DFT results

InZnBa (space group C2/m, monoclinic) by DFT-r2SCAN -> ρ 5.95 g/cm3, E_hull (compound itself excluded from the hull) 54 meV/atom, E_coh 2.38 eV atom⁻¹, D(EF) 0.79 per eV per atom
Sn₂Pd₃Na (space group P6mm, hexagonal) by DFT-r2SCAN -> ρ 7.86 g/cm3, E_hull (compound itself excluded from the hull) -1 meV/atom, E_coh 3.80 eV atom⁻¹, D(EF) 0.51 per eV per atom [lab value: Sn2Pd3Na (CeCo3B2 type, P6/mmm): density = 7.8 g/cm³ (directly measured, not X-ray density)]
MoBiO₄ (space group Cmcm, orthorhombic) by r2SCAN+rVV10 -> ρ 7.64 g/cm3, E_hull (compound itself excluded from the hull) 14 meV/atom, E_coh 5.20 eV atom⁻¹, D(EF) 0.19 per eV per atom
TiSc (space group Pbcm, orthorhombic), spin-restricted by r2SCAN+rVV10 -> ρ 3.67 g/cm3, E_coh 4.51 eV atom⁻¹, D(EF) 1.061 per eV per atom
strontianite (strontium carbonate) (space group Pnma, orthorhombic) by r2SCAN+rVV10 -> ρ 3.87 g/cm3, E_hull (compound itself excluded from the hull) -465 meV/atom, E_coh 6.15 eV atom⁻¹ [lab value: density = 3.785 g/cm³ (orthorhombic)]
IrNi₃Zr₄ (space group Pmm2, orthorhombic) by DFT (LDA) -> ρ 9.35 g/cm3, E_hull (compound itself excluded from the hull) 11 meV/atom, D(EF) 0.67 per eV per atom
In₆Ba₄O₁₃ (space group Iba2, orthorhombic) by r2SCAN+rVV10 -> ρ 6.69 g/cm3, E_hull (compound itself excluded from the hull) 39 meV/atom, E_coh 4.95 eV atom⁻¹
Bi₈AuPd₃ (space group R3̄, rhombohedral) by DFT-r2SCAN -> ρ 11.44 g/cm3, E_hull (compound itself excluded from the hull) 25 meV/atom, E_coh 2.97 eV atom⁻¹, D(EF) 0.41 per eV per atom